Calculated properties

crystal & space group & functional & result \\
\hline
claudetite (arsenic trioxide) & P2$_{1}$/c & DD-RSH-CAM with spin-orbit coupling & computed excess of the least direct gap over the band gap by DD-RSH-CAM 0.26 eV \\
Ca6RuBi2 & P21/c & r²SCAN & shear modulus 12 GPa; Young's modulus 31 GPa \\